{"compound": "CoAsO4", "space_group": "C2/m, #12", "system": "2D form, 4-layer", "method": "HSE06+D3", "theoretical smallest direct gap [eV]": 4.466}
{"compound": "Al2TaNbO8", "space_group": "Cm", "system": "neutral Al vacancy (site 1 of 2), 36-atom cell, from the pure elements", "method": "DFT-PBEsol", "formation energy [eV]": 13.13}
{"compound": "BaPdZn2", "space_group": "Cmcm, #63", "method": "OFR2", "density of states within about 0.2 eV of the Fermi level [states/eV per atom]": 0.486}
{"compound": "VTaCSe2", "space_group": "P3m1, #156", "system": "2D form, 2-layer", "method": "HSE06+D3(BJ)", "theoretical band gap [eV]": 0.00}
{"compound": "potassium tantalate", "space_group": "Cmmm, #65", "method": "M05-2X", "theoretical widest gap near the Fermi level [eV]": 6.847, "theoretical gap between filled and empty levels [eV]": 6.847, "experiment": "KTaO3 (Pm-3m): band gap = 3.5 eV (n-type)"}
{"compound": "Rb2MgSnTe4", "space_group": "I-42m, #121", "method": "SevenNet-l3i5 (machine-learned potential)", "formation energy [eV per atom]": -0.77}
{"compound": "Cs2BaZnCdS4", "space_group": "Cm, #8", "method": "DFT (r2SCAN)", "volume [Å³ per atom]": 31.4}
{"compound": "TaW2Mo2Si10", "space_group": "I4/mmm, #139", "system": "substitutional tin impurity at the silicon site (Sn_Si) (next to 5 Si, 1 Ta and 4 W), 5% Sn doping", "method": "hybrid DFT (HSE06)", "density of states within about 0.4 eV of the Fermi level [states/eV per atom]": 0.130}
{"compound": "W3MoCrN5", "space_group": "P3m1", "system": "Zr substituting for W (site 2 of 3), 1 in 12", "method": "DFT-PBEsol", "substitution energy [eV]": -3.43}
{"compound": "Pt5Se8Te2", "space_group": "P3m1, #156", "system": "substitutional chlorine impurity at the selenium site (Cl_Se) (site 2 of 8), 1 of 32 replaced", "method": "rVV10", "density of states within about 0.4 eV of the Fermi level [states/eV per atom]": 0.377}
{"compound": "Nb3W4Mo", "space_group": "P4/mmm, #123", "system": "neutral niobium vacancy (V_Nb) (site 2 of 2), 32-atom simulation cell", "method": "DFT (r2SCAN)", "density of states within about 0.4 eV of the Fermi level [states/eV per atom]": 0.610}
{"compound": "CuZrP2", "space_group": "P4/nmm, #129", "system": "(100) surface, 5.3 Å slab", "method": "DFT (r2SCAN)", "density of states within about 0.2 eV of the Fermi level [states/eV per atom]": 0.510}
{"compound": "NbMo3S2Se6", "space_group": "P-6m2", "system": "Te substituting for Se (site 3 of 3), 1 in 18", "method": "rev-vdW-DF2", "density of states within about 0.4 eV of the Fermi level [states/eV per atom]": 0.205}
{"compound": "Ti3MoCo2Ge3", "space_group": "Amm2, #38", "method": "SevenNet-0 (machine-learned potential)", "volume [Å³ per atom]": 14.5}
{"compound": "Sr2In", "space_group": "P31m, #157", "system": "substitutional mercury impurity at the indium site (Hg_In) (6-fold site), 1 of 9 replaced", "method": "MACE-MPA-0 (machine-learned potential)", "remark": "doubtful: it relaxed to a cell whose proportions differ from the given one's by over 8%", "substitution energy [eV]": -0.17}
{"compound": "HfV3C4", "space_group": "R-3m, #166", "system": "(11-20) surface, 4.5 Å slab", "method": "MACE-MPA-0 (machine-learned potential)", "surface energy [J/m²]": 2.58}
{"compound": "WMn2Si", "space_group": "Fm-3m, #225", "system": "(110) surface, 10.1 Å slab", "method": "DFT-PBEsol", "theoretical band gap [eV]": 0.00}
{"compound": "RaAg2SiS4", "space_group": "I222, #23", "method": "MS-B86bl", "median energy of the optical transitions [eV]": 6.245}
{"compound": "HfV3Ga2N2", "space_group": "P3m1, #156", "system": "substitutional carbon impurity at the nitrogen site (C_N) (next to 3 Hf and 3 V), 1 of 8 replaced", "method": "DFT (r2SCAN)", "remark": "doubtful: the cell isn't fully relaxed", "substitution energy [eV]": 0.99}
{"compound": "chalcopyrite cadmium germanium phosphide", "space_group": "I-42d, #122", "system": "substitutional tantalum impurity at the germanium site (Ta_Ge), 1 of 8 replaced", "method": "DFT (LDA)", "remark": "doubtful", "theoretical widest gap near the Fermi level [eV]": 0.699, "experiment": "undoped CdGeP2 (chalcopyrite, I-42d): band gap = 1.8 eV (298 K)"}
{"compound": "TiNb4TaC6", "space_group": "P1, #1", "system": "neutral carbon vacancy (V_C) (next to 4 Nb and 2 Ti), 36-atom host supercell, chemical potentials taken from the elemental phases", "method": "r2SCAN+SOC", "remark": "doubtful: it includes the strain energy of another functional's geometry", "formation energy [eV]": 0.46}
{"compound": "CrMn2Co", "space_group": "P4/mmm", "method": "PBEsol+DMFT", "largest lasting moment of a d shell in the paramagnet [μB]": 1.590, "largest instantaneous moment of a d shell [μB]": 2.515, "mass enhancement of the quasiparticles": 3.096}
{"compound": "LuPtAl", "space_group": "Pnma, #62", "method": "DFT-PBEsol", "volume [Å³ per atom]": 18.4}
{"compound": "ScAuSnS2Se", "space_group": "Cmcm, #63", "system": "(010) surface, 14.0 Å slab", "method": "r2SCAN+SOC", "ionization energy [eV]": 5.08}